LAK + Boltzmann transport with a constant mean free path gives Ba2PdP3 [P21/c] (r2SCAN structure, axes a < b < c) (remark: not checked against measurements; without dispersion, so weakly bound layers or chains may lie too far apart) an orbital MR (B ⊥ I, Bλ = 100 T nm, three-axis average) of 4.4 %, an orbital MR (B ⊥ I, Bλ = 1000 T nm, three-axis average) of 86 %, an orbital Δρ_∥/ρ_0 averaged over three axes at Bℓ = 100 T·nm of 2.7 % and an orbital Δρ_∥/ρ_0 averaged over three axes at Bℓ = 1000 T·nm of 41 %.
DD-r²SCAN gives a palladium substitutional on hafnium (PdHf) in m-HfO2 (net spin 1 μB at charge -1 and 0 μB at charge -2, in a metastable form at charge -1) (remark: a lower electronic state was found; the host also self-traps holes; such values missed their lab check) a vertical photoluminescence energy for hole capture at charge -2 of 1.42 eV and a vertical valence-band-to-defect transition energy, initial charge -1 of 4.23 eV.
rev-vdW-DF2 predicts that the reaction Al(EtCp)I* → AlI* + (EtCp)* on Al/Ir-terminated IrAl(110) (remark: this method puts whole depositions too far uphill) has a Δ_rE for separately adsorbed species of 0.10 eV.
scalar-relativistic r²SCAN gives a pair of neutral S and Mo atoms in vacuum (lowest electronic state found) an ε_HOMO(R = 1.8 Å) of -3.87 eV and an ε_HOMO(R = 2 Å) of -4.29 eV.
r²SCAN ΔSCF on r²SCAN+rVV10 geometries predicts that a surface Cu atom (bonded to 9 Cu, and to N of the adsorbate; 0.1 Å above the adsorbate-free surface's top heavy atom; one of 2 alike) beside intact adsorbed NH2 on uncovered (111) face of copper (coverage 1.14 per nm²) has a Cu 2p3/2 core-electron binding energy (CEBE) from E_F on a scale anchored to one measured line of 932.50 eV, a ΔE_B(Cu 2p3/2) relative to the substrate line of -0.31 eV, a Cu 2p3/2 BE shift from the substrate line (initial-state part only) of -0.12 eV and a final-state component of the Cu 2p3/2 CLS (referenced to the substrate line) of -0.19 eV.
one-shot HSE06 on r²SCAN+rVV10 orbitals and geometries gives a free-standing (10-10) film of 6 cation layers cut from wurtzite (P63mc) ZnO (2×1 cell, with 5 H2O taken up on each face per 34 Å² cell) (remark: not checked against measurements; some molecules are loosely bound and turn easily; sensitive to the arrangement of H; the k-mesh can miss a band edge) an IP (average of both sides) of 7.42 eV, an electron affinity averaged over both surfaces of 4.51 eV and a computed energy band gap (counting any surface states) of 2.91 eV.
r²SCAN+rVV10 gives BCl3 on bare tetragonal rutile SnO2(110) (coverage 0.78 per nm², intact) (remark: not checked against measurements; depends on the slab's thickness; at best metastable, as a reacted form is lower in r2SCAN+rVV10) an E_ads (negative for stable adsorption) of -1.10 eV.
harmonic transition-state theory on rev-vdW-DF2 predicts that the Langmuir–Hinshelwood step NH* + O* → OH* + N* on Si-terminated CoSi2(111) (remark: this method missed its lab check on barriers; the surface itself rearranges) has a log10 of the reverse rate constant in s⁻¹ at 300 °C, per site at unit coverages of 10.8.
B2GP-PLYP-D3(BJ)//ωB97X-D3(BJ) gives the gas-phase EI fragmentation pathway TiO(OH) + e⁻ → Ti(OH) + O⁺ + 2e⁻ (remark: not checked against measurements; a ground state's spin is unsure) a 0 K thermochemical threshold energy of 20.71 eV.
PBE0-D3(BJ) gives the gas-phase reaction TiCl3(OMe) → TiCl3 + OMe an initial-state Ti-O bond length for the ligand that is lost of 1.718 Å, a Σ(Wiberg-Mayer bond orders) to the leaving ligand of 1.22, a relaxed force constant of the dissociating bond of 527 N/m, a QTAIM charge of the leaving ligand in the reactant of -0.45 e and a non-ZPE-corrected dissociation energy to fragments in their unrelaxed geometries of 419 kJ/mol.
ωB97M-V/SMD//B3LYP-D4 gives the intermediate in the aqueous cleavage of the B-O bond of [B(OH)3-OSiH3]⁻ (a cluster model of borosilicate glass) by HF with H3O⁺ (3 further explicit waters, etchant at 1 mol/L, its parts already together, dissociative path; at this point: with the bond broken and nothing in its place) a partial charge on the central B from IAO population analysis of 0.96 e and a partial charge on the leaving oxygen from intrinsic atomic orbital analysis of -0.90 e.
HSE06 on r²SCAN geometries predicts that a Ga atom (bonded to 4 O; 3.51 Å from the defect) at interstitial H (charge -1; as H on metal; nearest metals Ga at 1.6 Å, Zn at 2.4 Å, Zn at 2.4 Å, Zn at 2.8 Å and In at 3.0 Å) in amorphous InGaZnO4 of low density (5.24 g/cm³) (remark: such values missed their lab check; a learned potential made the glass; usually not the lowest form at this charge) has a C_Q (e²qQ/h) of ⁷¹Ga of 24.0 MHz.
LAK gives Heusler AlNbRu2 (remark: not checked against measurements; it has a gap in HSE06, so may be no metal) a G/A (ballistic) across (001) of 0.0160 ×10¹⁵ S/m², a G/A (ballistic) across (110) of 0.0164 ×10¹⁵ S/m², a G/A (ballistic) across (111) of 0.0167 ×10¹⁵ S/m² and an orientation-averaged ballistic conductance per unit area of 0.0164 ×10¹⁵ S/m².
transition-state theory on r²SCAN+rVV10 gives the reaction B-O + HF → B-F + H-O of one molecule with one B-O bond in Si30B8O72 model of borosilicate glass with four B for every 15 Si (at one 1.36 Å bond picked as typical, with the attacked B bonded to 3 O, and the leaving O to 1 B and 1 Si at an angle of 143° to the bond) (remark: not checked against measurements; the glass is a bond-switching model; no tunnelling or back reaction) a log10 of the frequency factor in s⁻¹ at 900 °C, zero-point term included of 12.1.
HSE06 at r²SCAN's lattice gives a germanium substitutional on silicon complexed with a carbon substitutional on silicon (GeSi–CSi) in β-Si3N4 (charge +1, C1 symmetry, local vibrational mode: the 2nd highest of 2) a wave number within the harmonic approximation of 1258 cm-1.
DFT-HSE06 gives a C vacancy near the interface of SiO2 on the polar faces of 4H-SiC (3.8 Å into the 4H-SiC from interface 1, the Si face, (0001), of 4H-SiC against SiO2, at a site bonded to 4 Si) (remark: one site in one model; this method missed its lab check) an effective electron correlation energy, U_eff, of the defect in charge state +1 of 0.20 eV, an effective electron correlation energy, U_eff, of the defect in charge state 0 of 0.99 eV and an effective electron correlation energy, U_eff, of the defect in charge state -1 of 0.04 eV.